Simulation summary

loss of SiH3O from gas-phase InCl2(OSiH3)⁺ to form InCl2⁺ by ωB97M-V//ωB97X-D3(BJ) (remark: not checked against measurements; the ion is at best metastable) -> dissociation energy at 0 K 1.70 eV
tetragonal (P42/nmc) phase of HfO2 doped with Ca on 3.12% of cation sites, with 1.56% of the O sites vacant for charge compensation, clamped to the polar phase's (111) plane at +3% biaxial strain, in its own lowest orientation, one quasi-random Hf31CaO63 cell by PBEsol (remark: not checked against measurements; the tetragonal cell is distorted, and is tetragonal only on average) -> shortest edge of the pseudocubic cell 5.096 Å, middle edge of the pseudocubic cell 5.134 Å, longest edge of the pseudocubic cell 5.188 Å